Calculations on monoclinic Li2TaNbO6 (space group C2) (-1.5% equibiaxial strain in (001)) with PBE yield a longest distance from Ta to its first shell of neighbours of 2.040 Å and a strain normal to the (001) plane of -0.698 %.
Calculations on wurtzite magnesium monosulfide with PBEsol yield a mean electron effective mass of 0.25 electron masses.